Q: What does TASK on r2SCAN+rVV10 geometries give for Se-doped 2H-MoTe2 (P63/mmc, 6.25% of Te sites substituted, 1.6×10²¹ cm⁻³) (non-SOC calculation, bulk layered phase, ordered array of charge-neutral dopants, undoped lattice constants from r2SCAN+rVV10) (remark: not checked against measurements; the conduction band edge is ill-defined)?
A: The ΔE of the lowest split CBM level (doped minus undoped) is -0.039 eV, the spectral weight (split conduction band edge, lowest level) is 28 %, the doping-induced shift of the second-lowest level of the split conduction band edge is 0.052 eV and the spectral weight of the second-lowest level of the split conduction band edge is 69 %.

Task: estimate the LAK on r2SCAN geometries result for AlN (P63mc) with Te on 2.78% of the N sites (1.3×10²¹ cm⁻³) (periodic array of neutral dopants, at the undoped r2SCAN lattice, site symmetry m, no spin-orbit coupling) (remark: not checked against measurements).
Answer: lowest majority-spin CBM sublevel shift (doped minus undoped) -1.725 eV, spectral weight of the lowest majority-spin level of the split conduction band minimum 13 %, ΔE on doping (2nd-lowest sublevel of the split CB edge, majority spin) -0.041 eV, spectral weight of the second-lowest component of the split conduction band edge, spin majority 65 %, ΔE on doping of the third-lowest level into which the CB edge splits, majority spin 0.876 eV and majority-spin spectral weight of the third-lowest split conduction-band-edge level 8 %

Task: estimate the HSE06 on r2SCAN geometries result for Te-site-doped ZnTe (F-43m) with 5.6×10²⁰ Cl atoms per cm³ (3.12% of that sublattice) (regular array of uncharged dopant atoms, r2SCAN+rVV10-optimized cell of the undoped host, spin-orbit effects omitted) (remark: not checked against measurements; its carriers are neither clearly free nor bound; the conduction band edge is ill-defined).
Answer: ΔE of the lowest split CBM level (doped minus undoped) -0.351 eV, spectral weight (split conduction band edge, lowest level) 64 %, doping-induced shift of the second-lowest level of the split conduction band edge 0.201 eV and spectral weight of the second-lowest level of the split conduction band edge 32 %

Task: estimate the LAK on r2SCAN+rVV10 geometries result for Cl-doped 2H-WS2 (P63/mmc) with 1% of S sites substituted (3.7×10²⁰ cm⁻³) (bulk vdW solid, neutral dopant array, undoped-host lattice parameters from r2SCAN+rVV10, site point group m, SOC off) (remark: not checked against measurements; another form is close in energy, and other methods may prefer it).
Answer: lowest majority-spin CBM sublevel shift (doped minus undoped) -0.027 eV, spectral weight of the lowest majority-spin level of the split conduction band minimum 83 %, ΔE on doping (2nd-lowest sublevel of the split CB edge, majority spin) 0.032 eV and spectral weight of the second-lowest component of the split conduction band edge, spin majority 8 %

Task: estimate the TASK on r2SCAN geometries result for c-Ge (Fd-3m) at a substitutional Ti doping level of 3.4×10²⁰ cm⁻³ (atomic fraction 0.781%) (neutral dopants arranged periodically, fixed undoped r2SCAN cell, without spin-orbit interaction, Ec evaluated at L) (remark: not checked against measurements).
Answer: ΔE of the lowest split CBM level (doped minus undoped) 0.017 eV, spectral weight (split conduction band edge, lowest level) 72 %, doping-induced shift of the second-lowest level of the split conduction band edge 0.121 eV and spectral weight of the second-lowest level of the split conduction band edge 17 %

Task: estimate the HSE06 on r2SCAN geometries result for Pb-doped 4H-SiC (P6₃mc, 1.3×10²¹ cm⁻³, 2.78% of Si sites substituted) (ordered neutral h-site dopants, 4 C neighbors, undoped-host lattice (r2SCAN), site sym. 3m, w/o SOC) (remark: not checked against measurements; another form is close in energy, and other methods may prefer it).
Answer: ΔE of the lowest split CBM level (doped minus undoped) 0.006 eV, spectral weight (split conduction band edge, lowest level) 80 %, doping-induced shift of the second-lowest level of the split conduction band edge 0.206 eV and spectral weight of the second-lowest level of the split conduction band edge 16 %